DFT results

Cl-doped amorphous In-Ga-O (one Cl_O, In:Ga = 1:2)
functional: DD-PBE0
remark: a learned potential made the glass; not checked against measurements; a lower hop is often missed; one hop doesn't show how mobile it is
standard deviation over sites of the lowest single-hop barrier (charge +1, Cl moves to another place): 0.84 eV

bare Pd(111) slab, C atom (bonded to O and 2 C, and to Pd of the surface; C-O 1.32 Å, C-C 1.46 to 1.51 Å, C-surface Pd 2.19 Å) of intact adsorbed acetylacetone (enol), coverage 0.95 per nm²
functional: PBEsol ΔSCF on r²SCAN+rVV10 geometries
remark: its lab check passed, but had no case like this
core-level C 1s binding energy (from the Fermi level, calibrated to one measured line): 285.60 eV

amorphous multicomponent oxide with In, Ga and Zn cations in a mole ratio of 5:1:6, O atom (bonded to 2 In and 2 Zn; 3.03 Å from the defect) at an O vacancy (charge 0; the missing O was bonded to 4 Zn; nearest metals Zn at 1.6 Å, Zn at 1.6 Å, Zn at 1.7 Å, Zn at 2.1 Å and Ga at 3.5 Å)
functional: r²SCAN
remark: not checked against measurements; a learned potential made the glass; with the core hole its sign may differ
initial-state O 1s binding-energy shift (relative to its element's mean in the defect-free film): 0.04 eV
initial-state O 1s binding-energy shift (relative to the same atom without the defect): -0.11 eV

non-crystalline Ga-Zn oxide of metal composition Ga:Zn = 1:2, O atom (bonded to 2 Ga and 1 Zn; 2.80 Å from the defect) at interstitial H (charge -1; as H on metal; nearest metals Ga at 1.6 Å, Zn at 2.9 Å, Zn at 3.1 Å, Ga at 3.2 Å and Zn at 3.4 Å)
functional: HSE06 on r²SCAN geometries
remark: such values missed their lab check; a learned potential made the glass; usually not the lowest form at this charge
quadrupole coupling C_Q of ¹⁷O: 4.96 MHz